With DFT-r2SCAN, we obtain for ordered Ba0.5Ca0.5Mo2O4 [Amm2, orthorhombic] (uniaxial strain ε = +1.2% along [001]) a longest distance from Ca to its first shell of neighbours of 2.602 Å.
Calculations on Ba6SrCa2Zn3 [Cmm2, orthorhombic] with DFT-r2SCAN yield a longest distance from Ca to its first shell of neighbours of 3.299 Å.
Calculations on ordered Ba0.5Ca0.5N2 [C2, monoclinic] (-2% (001) biaxial strain) with DFT-r2SCAN yield a longest distance from Ca to its first shell of neighbours of 2.800 Å and a strain normal to the (001) plane of 1.929 %.
Calculations on Ca3Al2As4 [C2/c] (+2.4% biaxial strain in the (010) plane) with DFT-HSE06 yield a longest distance from Ca to its first shell of neighbours of 3.841 Å and a strain normal to the (010) plane of -1.106 %.
With DFT-r2SCAN, we obtain for BaCaZnBi2 [Cmc21, orthorhombic] a longest distance from Ca to its first shell of neighbours of 3.281 Å.
Calculations on SrCaPt2Ga [Imm2] with DFT-r2SCAN yield a longest distance from Ca to its first shell of neighbours of 3.707 Å.
With DFT-HSE06, we obtain for CaFeOS [P21, monoclinic] (+1.2% (100) biaxial strain) a longest distance from Ca to its first shell of neighbours of 2.317 Å.
Calculations on CaO3 [Aea2, orthorhombic] (+1.5% (001) biaxial strain) with DFT-r2SCAN yield a longest distance from Ca to its first shell of neighbours of 3.093 Å and a strain normal to the (001) plane of -1.364 %.